{"compound": "WMoCo6", "space_group": "P-6m2", "system": "+2% uniaxial strain along [0001], other dimensions held", "method": "PBE", "N(E) within ~0.2 eV of EF [states/eV per atom]": 0.751, "spin polarization near EF [%]": -8.67, "maximum site-projected spin moment [μB]": 0.409, "ΔE vs. the undeformed cell [meV per atom]": 6.841, "uniaxial stress (+ tensile, − compressive) [GPa]": 9.468}
{"compound": "S4TaW", "space_group": "No. 187", "system": "under biaxial strain of -1% in the (0001) plane", "method": "rev-vdW-DF2", "N(E) within ~0.2 eV of EF [states/eV per atom]": 0.389, "ΔE vs. the undeformed cell [meV per atom]": 3.377, "mean in-plane stress σ∥ (positive = tensile) [GPa]": -2.920}